Simulation summary

| formula | system | functional | remark | ionic dipole moment per unit volume from formal charges [μC/cm²] |
|---|---|---|---|---|
| perovskite BaTiO3 with 4 Ca for Ba in 8 formula units | one quasi-random cell, stress-free, space group Pmm2, pseudocubic axes a ≤ b ≤ c | r2SCAN+rVV10 | not checked against measurements; the perovskite cell's tilts and polarity may come from its cation order; the cell is polar, so this may be a frozen ferroelectric's response; includes local shifts around the defects | 37.1 |
| Be/F co-substituted anatase TiO$_{2}$ with 1 Be on the Ti sublattice and 2 F on the O sublattice per 8 f.u. | lowest-energy configuration found, zero stress, space group P1, axes of the ideal anatase cell with a ≤ b | PBEsol | not checked against measurements; the cell is polar, so this may be a frozen ferroelectric's response; includes local shifts around the defects | 17.5 |
| Al-doped anatase TiO$_{2}$ with 2 Al substituting for Ti and 1 oxygen vacancy per 8 formula units | lowest arrangement found, (101) film at -2% biaxial strain, space group P-1, the ideal anatase cell's axes | r2SCAN+rVV10 | not checked against measurements; the anatase cell is partly reconstructed; an anion lies between two sites, so this means little; functionals give different space groups; for one orientation of the dopants; includes local shifts around the defects | 0.0 |
| Zr-substituted perovskite CaTiO$_{3}$ (4 Zr on Ti sites per 8 formula units) | SQS, no configurational averaging, zero stress, space group: P1, pseudocubic axes: a ≤ b ≤ c | PBEsol | not checked against measurements; the cell is polar, so this may be a frozen ferroelectric's response; includes local shifts around the defects | 8.8 |
| silicon-alloyed rutile TiO$_{2}$ containing 1 Si in place of Ti per 8 formula units | fully strained epitaxial (110) film on MoO$_{2}$, monoclinic Cm phase, ideal rutile axes, a ≤ b | LDA | not checked against measurements; for one orientation of the dopants; the cell is polar, so this may be a frozen ferroelectric's response; undoped rutile TiO2 comes out much too soft; includes local shifts around the defects | 2.3 |
| TiO$_{2}$ in the rutile structure with Ti partially replaced by La and Ta (1 and 1, respectively, in 16 formula units) | space group P1, lowest-energy configuration sampled, fully relaxed at zero pressure, a ≤ b in the parent rutile frame | PBEsol | not checked against measurements; the rutile cell is partly reconstructed; the rutile cell can't hold a distortion that may lower it; the cell is polar, so this may be a frozen ferroelectric's response; undoped rutile TiO2 comes out much too soft; includes local shifts around the defects | 21.1 |
| (Sc, Li) co-doped rutile TiO$_{2}$ (1 Ti-site Sc and 1 interstitial Li in 8 f.u.) | space group P1, lowest-energy configuration sampled, fully relaxed at zero pressure, a ≤ b in the parent rutile frame | r2SCAN+rVV10 | not checked against measurements; functionals disagree on whether it's polar; the cell is polar, so this may be a frozen ferroelectric's response; undoped rutile TiO2 comes out much too soft; includes local shifts around the defects | 4.0 |
| Ruddlesden-Popper Sr$_{4}$Ti$_{3}$O$_{10}$ with 1 Sr replaced by La and 1 Ti replaced by Al per 2 formula units | lowest arrangement found, stress-free, space group C2, the ideal Ruddlesden-Popper cell's axes a ≤ b | LDA | not checked against measurements; the soft mode is very sensitive to the pseudopotentials; includes local shifts around the defects | 0.8 |
| 8-formula-unit CaTiO$_{3}$ perovskite supercell with 2 La substituted for Ca and 2 Ga for Ti | one stress-free SQS supercell, Pm symmetry, a$_{pc}$ ≤ b$_{pc}$ ≤ c$_{pc}$ | PBEsol | not checked against measurements; the perovskite cell's tilts and polarity may come from its cation order; the cell is polar, so this may be a frozen ferroelectric's response; includes local shifts around the defects | 2.5 |
| perovskite SrTiO$_{3}$:Y,Nb (1 Y_Ti + 1 Nb_Ti per 4 f.u.) | lowest-energy config. found, stress = 0, SG P1, pseudocubic a ≤ b ≤ c | r2SCAN+rVV10 | not checked against measurements; the cell is polar, so this may be a frozen ferroelectric's response; omits the quantum motion that keeps real SrTiO3 non-polar; includes local shifts around the defects | 20.2 |
| TiO$_{2}$ in the rutile structure | (100) film at +1% biaxial strain, space group Pnnm, the ideal rutile cell's axes | LDA | not checked against measurements; functionals disagree on whether it's polar; undoped rutile TiO2 comes out much too soft | 0.0 |
| germanium-alloyed rutile TiO$_{2}$ containing 1 Ge in place of Ti per 8 formula units | P1 phase, (110) film epitaxially constrained to the SnO$_{2}$ lattice, ideal rutile frame with a ≤ b | PBEsol | not checked against measurements; for one orientation of the dopants; the cell is polar, so this may be a frozen ferroelectric's response; undoped rutile TiO2 comes out much too soft; includes local shifts around the defects | 21.7 |
| rutile cell of 16 TiO$_{2}$ formula units with 2 Ti replaced with Al and 1 O atom removed | lowest-energy arrangement considered, -2% biaxial epitaxial strain, (001) film, space group Cm, No. 8, ideal rutile axes ordered a ≤ b | PBEsol | not checked against measurements; the rutile cell can't hold a distortion that may lower it; functionals disagree on whether it's polar; the cell is polar, so this may be a frozen ferroelectric's response; undoped rutile TiO2 comes out much too soft; includes local shifts around the defects | 7.6 |
| rutile cell of 8 TiO$_{2}$ formula units with 2 Ti replaced with Al and 1 O atom removed | lowest-energy configuration found, (110) film epitaxially strained to RuO$_{2}$, space group Cm, axes of the ideal rutile cell with a ≤ b | LDA | not checked against measurements; the cell is polar, so this may be a frozen ferroelectric's response; undoped rutile TiO2 comes out much too soft; includes local shifts around the defects | 17.0 |
| rutile TiO2 with 1 Al for Ti and 1 interstitial Li in 8 formula units | lowest arrangement found, stress-free, space group P1, the ideal rutile cell's axes a ≤ b | LDA | not checked against measurements; the cell is polar, so this may be a frozen ferroelectric's response; undoped rutile TiO2 comes out much too soft; includes local shifts around the defects | 6.3 |
| perovskite compound SrTiO$_{3}$ | (110) film clamped to the lattice of SrIrO3, space group Cc, pseudocubic axes a ≤ b | LDA | not checked against measurements; the cell is polar, so this may be a frozen ferroelectric's response; omits the quantum motion that keeps real SrTiO3 non-polar | 9.4 |
| 8-formula-unit anatase TiO$_{2}$ cell containing 1 substitutional Er_Ti and 1 interstitial H_i | lowest-energy configuration found, zero stress, space group P1, axes of the ideal anatase cell with a ≤ b | PBEsol | not checked against measurements; functionals disagree on whether it's polar; the cell is polar, so this may be a frozen ferroelectric's response; includes local shifts around the defects | 5.5 |
| perovskite BaTiO3 with 2 Nb for Ti and 1 Ba vacancy in 8 formula units | lowest arrangement found, stress-free, space group Cm, pseudocubic axes a ≤ b ≤ c | PBEsol | not checked against measurements; the cell is polar, so this may be a frozen ferroelectric's response; includes local shifts around the defects | 15.5 |
| rutile TiO$_{2}$/ZrO$_{2}$ (100) superlattice | repeat unit of 3 + 1 cation layers, cell fully relaxed in P2, parent rutile coordinate system | r2SCAN+rVV10 | not checked against measurements; the cell is polar, so this may be a frozen ferroelectric's response; undoped rutile TiO2 comes out much too soft | 18.8 |
| rutile TiO2 with 2 Sc for Ti and 1 Mo for Ti in 8 formula units | lowest arrangement found, stress-free, space group Imm2, the ideal rutile cell's axes a ≤ b | PBEsol | not checked against measurements; the cell is polar, so this may be a frozen ferroelectric's response; undoped rutile TiO2 comes out much too soft; includes local shifts around the defects | 15.1 |
| Er-doped anatase TiO$_{2}$ with 2 Er substituting for Ti and 1 oxygen vacancy per 12 formula units | lowest-energy configuration found, zero stress, space group P1, axes of the ideal anatase cell with a ≤ b | r2SCAN+rVV10 | not checked against measurements; the cell is polar, so this may be a frozen ferroelectric's response; includes local shifts around the defects | 1.5 |
| Zr-substituted perovskite SrTiO$_{3}$ (6 Zr on Ti sites per 8 formula units) | SQS, no configurational averaging, zero stress, space group: P21, pseudocubic axes: a ≤ b ≤ c | PBEsol | not checked against measurements; the cell is polar, so this may be a frozen ferroelectric's response; omits the quantum motion that keeps real SrTiO3 non-polar; includes local shifts around the defects | 6.4 |
| Ba-doped anatase TiO$_{2}$ with 1 Ba substituting for Ti and 1 oxygen vacancy per 16 formula units | lowest-energy configuration found, zero stress, space group P1, axes of the ideal anatase cell with a ≤ b | PBEsol | not checked against measurements; the anatase cell is partly reconstructed; functionals disagree on whether it's polar; the cell is polar, so this may be a frozen ferroelectric's response; includes local shifts around the defects | 16.1 |
| (Al + F)-doped rutile TiO$_{2}$ (8-f.u. cell, 1 Ti replaced with Al, 1 O replaced with F) | coherent (110) epitaxy on MoO$_{2}$, most stable of the configurations tested, P1, ideal rutile setting with a ≤ b | PBEsol | not checked against measurements; the cell is polar, so this may be a frozen ferroelectric's response; undoped rutile TiO2 comes out much too soft; includes local shifts around the defects | 11.0 |